Within r2SCAN, a Zn atom (bonded to 5 O; to 4 O without the defect; 2.32 Å from the defect) at interstitial H (charge +1; as a hydroxyl; nearest metals Zn at 2.3 Å, Zn at 2.3 Å, Zn at 2.5 Å, In at 2.6 Å and Ga at 2.9 Å) in amorphous InGaZnO4 (remark: not checked against measurements; a learned potential made the glass; without the cell's charged background, about 0.2 eV higher per unit of positive charge; with the core hole its sign may differ) is found to have an initial-state zinc 1s core-electron binding energy minus its mean value in the film without defects of 0.19 eV and a Zn 1s BE shift (initial state only, same atom, defective minus pristine) of 0.43 eV.